crystal; space group; system; method; remark; magnetic moment per atom [μB/atom]
HfMnPt2; P4/mmm; -; GGA-PBEsol; -; 0.7
In2AuAg2Co; P3m1, no. 156; fixed CoAg2CuIn2 cell; GGA-PBEsol; -; 0.1
Ca2CoRh3; R-3m; -; DFT-LDA; -; 0.3
Ni2Mn3CoFe2; R3m, no. 160; fixed Fe2CoPd3Ni2 cell; GGA-PBEsol; doubtful; 1.4
Pt3CrTe8; C2/m, no. 12; -; r²SCAN+rVV10; -; 0.2
Al3AgPr; I4mm, no. 107; -; BEEF-vdW; -; 0.5
Ni2Pd2PtFe3; Amm2, no. 38; -; EV93; -; 1.4
In3Y2Ce; P4/mmm, no. 123; -; HSE; -; 0.2